Computed values

- BaCo2Ge2 [I4/mmm]: PBEsol density ρ 7.07 g/cm3, energy relative to competing phases 1 meV atom⁻¹, electronic density of states at the Fermi level N(EF) 0.34 per eV per atom
- Cu3AsS4 [Pmn2_1]: r2SCAN density ρ 4.52 g/cm3, energy relative to competing phases 24 meV atom⁻¹, atomisation energy per atom 3.58 eV atom⁻¹; vs measured: density = 4.37 g/cm³ (enargite)
- TiAg2 [P4/nmm]: r2SCAN density ρ 8.49 g/cm3, energy relative to competing phases 12 meV atom⁻¹, atomisation energy per atom 3.49 eV atom⁻¹, electronic density of states at the Fermi level N(EF) 0.53 per eV per atom
- La6Ir2O [P21/c]: r2SCAN density ρ 8.21 g/cm3, energy relative to competing phases 30 meV atom⁻¹, atomisation energy per atom 5.65 eV atom⁻¹, electronic density of states at the Fermi level N(EF) 0.74 per eV per atom
- popovite (Cu5O2(AsO4)2): r2SCAN+U density ρ 5.30 g/cm3, energy relative to competing phases 8 meV atom⁻¹
- CaAs2O6 [P-31m]: r2SCAN density ρ 4.59 g/cm3, energy relative to competing phases -73 meV atom⁻¹, atomisation energy per atom 4.70 eV atom⁻¹
- Sr5P8 [C2/m]: r2SCAN density ρ 3.38 g/cm3, energy relative to competing phases 1 meV atom⁻¹, atomisation energy per atom 3.83 eV atom⁻¹
- Ba2In3Bi4 [Cmce]: r2SCAN+rVV10 density ρ 8.04 g/cm3, energy relative to competing phases 16 meV atom⁻¹, atomisation energy per atom 3.05 eV atom⁻¹, electronic density of states at the Fermi level N(EF) 0.43 per eV per atom
- Zr4GeSb7 [Pm]: r2SCAN density ρ 7.59 g/cm3, energy relative to competing phases 2 meV atom⁻¹, atomisation energy per atom 4.35 eV atom⁻¹, electronic density of states at the Fermi level N(EF) 0.26 per eV per atom
- hexagonal perovskite barium nickel trioxide: r2SCAN density ρ 6.13 g/cm3, energy relative to competing phases -106 meV atom⁻¹, atomisation energy per atom 5.00 eV atom⁻¹
- MnIBr3 [P2/c]: r2SCAN+U+rVV10 density ρ 3.64 g/cm3, energy relative to competing phases 171 meV atom⁻¹
- half-Heusler yttrium platinum antimonide: r2SCAN density ρ 9.44 g/cm3, energy relative to competing phases -173 meV atom⁻¹, atomisation energy per atom 5.47 eV atom⁻¹
- AgAsO2 [C2]: r2SCAN density ρ 5.35 g/cm3, energy relative to competing phases 53 meV atom⁻¹, atomisation energy per atom 3.74 eV atom⁻¹
- BaGe2O5 (barium digermanate) [Cmce]: r2SCAN+rVV10 density ρ 6.22 g/cm3, energy relative to competing phases -2 meV atom⁻¹, atomisation energy per atom 5.39 eV atom⁻¹
- Mn2CrSbO6 [P21/c]: r2SCAN density ρ 5.97 g/cm3, energy relative to competing phases 82 meV atom⁻¹, atomisation energy per atom 4.88 eV atom⁻¹
- La4SnBi2 [I-42d]: r2SCAN+rVV10 density ρ 7.63 g/cm3, energy relative to competing phases 8 meV atom⁻¹, atomisation energy per atom 4.71 eV atom⁻¹, electronic density of states at the Fermi level N(EF) 0.78 per eV per atom
- Pd2CuBe [P4/mmm]: r2SCAN density ρ 9.74 g/cm3, energy relative to competing phases -13 meV atom⁻¹, atomisation energy per atom 4.37 eV atom⁻¹, electronic density of states at the Fermi level N(EF) 0.22 per eV per atom
- orthorhombic gadolinium ferrite: r2SCAN+U density ρ 7.51 g/cm3, energy relative to competing phases -17 meV atom⁻¹; vs measured: density = 7.531 g/cm³ (perovskite, from unit-cell volume)
- TbCu6Al6 [Immm]: r2SCAN density ρ 6.28 g/cm3, energy relative to competing phases -24 meV atom⁻¹, electronic density of states at the Fermi level N(EF) 0.23 per eV per atom
- Ag2MgSiTe4 [I-42m]: r2SCAN density ρ 5.16 g/cm3, energy relative to competing phases 18 meV atom⁻¹, atomisation energy per atom 2.98 eV atom⁻¹
- TmCuO2 [P3m1]: r2SCAN density ρ 8.48 g/cm3, energy relative to competing phases 238 meV atom⁻¹
- Y5CuTe4 [I4/m]: r2SCAN density ρ 5.94 g/cm3, energy relative to competing phases 35 meV atom⁻¹, atomisation energy per atom 4.65 eV atom⁻¹, electronic density of states at the Fermi level N(EF) 0.32 per eV per atom
- MgB7 (magnesium heptaboride) [Imma]: r2SCAN density ρ 2.64 g/cm3, energy relative to competing phases -30 meV atom⁻¹, atomisation energy per atom 5.79 eV atom⁻¹; vs measured: density = 2.59 g/cm³ (MgAlB14 type, powder)
- CaNi2Cu3 [Cmmm]: r2SCAN density ρ 6.86 g/cm3, energy relative to competing phases -3 meV atom⁻¹, atomisation energy per atom 3.96 eV atom⁻¹, electronic density of states at the Fermi level N(EF) 0.48 per eV per atom